Simulation summary

SOGGA predicts that Cr substituting for Ta in Ta (space group Im-3m) (1 in 32) has a density of states N(E) averaged over approximately EF ± 0.4 eV of 1.241 states/eV per atom.
HSE06 predicts that P substituting for Te (site 1 of 2) in Sc4AsTe3 (space group I4/mmm) (1 in 12) has a density of states N(E) averaged over approximately EF ± 0.4 eV of 0.421 states/eV per atom.
evGW0@r2SCAN predicts that an atomically thin sheet of LiH2N (space group C2/c) (N = 2 layers) (remark: doubtful) has a calculated E_gap of 6.32 eV.
HSE06 gives the (010) SrSiO3 surface (space group Pna21) (slab thickness = 11.3 Å) a calculated E_gap of 5.31 eV.
HISS+SOC predicts that a (001) surface slab of SrNi2In2 (~10 Å thick, indexed on the ordered crystal's axes) has a workfunction of 4.00 eV.
r²SCAN gives the (110) WPd5Cu4 surface (space group P4/mmm) (slab thickness = 7.9 Å) a mean NN distance of 2.575 Å, a separation of the film's two opposite outermost atomic planes of 6.055 Å and a shortest nearest-neighbor distance of 2.547 Å.
HSE06 predicts that the (100) Nb3Rh7 surface (space group C2/m) (slab thickness = 6.9 Å) has a density of states N(E) averaged over approximately EF ± 0.2 eV of 0.530 states/eV per atom.
r²SCAN predicts that the (100) MgGa5 surface (space group C2/m) (slab thickness = 9.1 Å) has a workfunction of 4.13 eV.